Computed values

compound & symmetry & system & theory & remark & result & measured \\
\hline
TaWSe4 & P-6m2 & Te substituting for Se (next to 3 Ta), 1 in 16 & rev-vdW-DF2 & - & unit cell dimension a 3.385 angstrom; unit-cell parameter c 13.16 angstrom; average bond length at the dopant site (3 nearest neighbors) 2.782 angstrom; atomic volume change ΔΩ/Ω0 1.741 % & - \\
trigonal TaHf3Se7Te & P3m1, No. 156 & Vac_Se^0 (site 2 of 7), 36-atom cell, from the pure elements & PBE+D3(BJ) & - & defect formation energy 2.66 eV & - \\
monoclinic In2Al5ScN8 & P2/m, No. 10 & - & LDA & - & me* 0.47 m_0 & - \\
ZrO2 & P42/nmc & (100) surface, 3.6 Å film & PW91 & doubtful: it includes the strain energy of another functional's geometry & surface energy σ 0.87 J m-2 & ZrO2 (tetragonal, P42/nmc): mean surface energy = 0.9 J/m² (nanostructure, surface enthalpy, nanocrystalline samples, area from XRD crystallite size, oxide melt solution calorimetry) \\
trigonal HfTe2 & P-3m1, No. 164 & two-dimensional (2D) nanosheet, 3 layers & PBE+D3(BJ) & - & cleavage energy Ecl 0.55 J m-2 & - \\
wolframite-type MoMnO4 & P2/c, No. 13 & In_Mn, 1 in 4 & GGA-PBE & not the ground state & net spin magnetisation per cell 14.01 μB; largest single-site spin moment (m_max) 4.175 μB & - \\
hcp Fe(0001) & P63/mmc, No. 194 & 7.7 Å film & GGA-PBE & doubtful & density of states within about 0.2 eV of the Fermi energy 1.804 states/eV per atom & - \\
hexagonal MoSiC2(11-20) & P63mc, No. 186 & 4.6 Å film & GGA-PBEsol & - & surface energy σ 1.96 J m-2 & - \\